Computed values

When TiSnS₄ in Imma (-1.5% equibiaxial strain in (001)) is calculated with GGA-PBE, the elastic strain energy is 2.633 meV/atom and the average in-plane stress (tensile positive) is -1.191 GPa. When SbVS₄ in P3m1 (-1% equibiaxial strain in (0001)) is calculated with PBE+D3(BJ), the out-of-plane strain normal to (0001) is 0.667 %.